Within DFT-PBEsol, cubic LaH₃ (uniaxially strained by +1% along [110]) is found to have a volume of 10 Å³ per atom.

Within SevenNet-l3i5 (machine-learned potential), RbLaRu₂O₆ (P4/mmm) is found to have a shear modulus (Hill average) of 63.73 GPa, a Young's modulus (Hill average) of 169.7 GPa, an elastic constant C11 of 270.4 GPa, an elastic constant C12 of 93.63 GPa, an elastic constant C13 of 133.9 GPa and an elastic constant C33 of 249.1 GPa.

SnSSe (R3m) (on the lattice of WSSe) was studied in PBE+D3(BJ), where its density of states within about 0.2 eV of the Fermi level equals 0.571 states/eV per atom and its mean Fermi velocity equals 7.340 10⁵ m/s.

Within DFT (LDA), orthorhombic ZnSiN2 (Pna21) is found to have a hole mass (harmonic mean over directions) of 1.165 m_e.

TaSi (Fm3̄m) was studied in optB88-vdW, where its volume equals 17 Å³ per atom.

Within DFT-PBEsol, VNbO4 (Cmmm) (+3% biaxial strain in the (010) plane) is found to have a density of states within about 0.2 eV of the Fermi level of 0.607 states/eV per atom, a spin polarisation near the Fermi level of 86.49 %, a largest spin moment on one atom of 1.286 μB, an energy relative to the unstrained cell of 30.67 meV/atom and a mean in-plane stress, positive in tension of 14.55 GPa.

Within DFT-PBEsol, RbAlO2 (Fd-3m) is found to have a calculated band gap of 3.4 eV.

Within PET-OMat-S (machine-learned potential), VSi (Cmmm) is found to have a volume of 13 Å³ per atom.

CoNi₂Cu₂ (R3̄m) (-1.5% (0001) biaxial strain) was studied in DFT-PBEsol, where its strain normal to the (0001) plane equals 0.953 %.

Ta₂HfC₃ (Immm) was studied in LAK (remark: doubtful: it includes the strain energy of another functional's geometry), where its formation energy equals -0.8 eV per atom.

Cu₃TaSe₃S (R3m) was studied in DFT-PBEsol, where its lattice constant a equals 7.793 Å, its lattice constant c equals 9.802 Å, its density equals 6.190 g/cm³ and its mean distance to the nearest neighbour equals 2.355 Å.

anatase-type ZrO2 (I41/amd) (+2% biaxial strain in the (001) plane) was studied in rigid-ion Morse (force field), where its energy relative to the unstrained cell equals 16.52 meV/atom and its mean in-plane stress, positive in tension equals 9.072 GPa.

Na₄IrO₄ (I4/m) (uniaxially strained by -3.6% along [110]) was studied in DFT (r2SCAN), where its net magnetic moment equals 0.1 μB per atom.

HfAu₃ (R3̄m) was studied in DFT (r2SCAN), where its formation energy equals -0.4 eV per atom.

W₂Mo₂SeTe₇ (P3m1) ((0001)-plane biaxial strain: -3%, cell clamped out of plane) was studied in HSE06@PBE, where its calculated band gap equals 0.9 eV.

CuTlO₂ (P6₃/mmc) was studied in PW91, where its volume equals 16 Å³ per atom.

Within DFT-PBEsol, MgAu₂ (Fd3̄m) is found to have a lowest optical phonon at the zone centre (negative if imaginary) of -34.77 cm⁻¹.

La₂YAl₃O₉ (Cmmm) (+0.8% (001) biaxial strain) was studied in optB88-vdW, where its hole mass (harmonic mean over directions) equals 0.867 m_e.

A sheet of GeBiSbTe₄ (biaxial strain ε∥ = +2.4%) was studied in RPBE (remark: doubtful), where its electron affinity equals 5.3 eV.

Within PET-MAD-S 1.6 (machine-learned potential), Au₃CuSn₄ (P2/m) is found to have a lowest optical phonon at the zone centre (negative if imaginary) of 36.88 cm⁻¹.

Within DFT (LDA), ordered NbAs₀.₂₅P₀.₇₅ (C2) (applied [001]–[010] shear of +3%) is found to have a calculated band gap of 0.0 eV.

Within hybrid DFT (HSE06), CsRbSn2Br6 (P4/mmm) is found to have a calculated smallest direct gap of 1.196 eV.

Within r2SCAN+D3(BJ), WReSe₃Te (P3m1) (under 6 GPa pressure) is found to have a volume of 20 Å³ per atom.

β-quartz GeO₂ (P6₂22) was studied in PBE+D3(BJ) (remark: doubtful: it includes the strain energy of another functional's geometry), where its energy relative to the Pccn structure equals 8.91 meV/atom.

ordered In₀.₅Ga₀.₅N (P3m1) (uniaxially strained by -0.75% along [11̄00]) was studied in DFT-PBEsol, where its lowest optical phonon at the zone centre (negative if imaginary) equals 104.8 cm⁻¹.

Within PET-OMAD-S (machine-learned potential), Hf₅Nb₃N₈ (P2/m) (uniaxially strained by -1% along [100]) is found to have an energy relative to the unstrained cell of 1.092 meV/atom and a uniaxial stress, positive in tension of -3.163 GPa.

ordered Ta₀.₅Nb₀.₅C (P3m1) (at the lattice parameters of TaNbN₂) was studied in DFT (LDA), where its density of states within about 0.2 eV of the Fermi level equals 0.627 states/eV per atom.

A sheet of HfSSe was studied in DFT (r2SCAN), where its hole mass (harmonic mean over directions) equals 0.228 m_e.

YRu₃Si₂ (P6/mmm) was studied in SCAN, where its density of states within about 0.2 eV of the Fermi level equals 0.865 states/eV per atom.

PbCaTi₂O₆ (Cmcm) was studied in MACE-MPA-0 (machine-learned potential), where its lowest optical phonon at the zone centre (negative if imaginary) equals -169.5 cm⁻¹.

LuScZr2O7 (Imma) was studied in DFT-PBE (remark: doubtful: it includes the strain energy of another functional's geometry), where its formation energy equals -3.3 eV per atom.

Within hybrid DFT (HSE06), LaTi₂BiO₆ (Cm) is found to have a calculated band gap of 0.0 eV.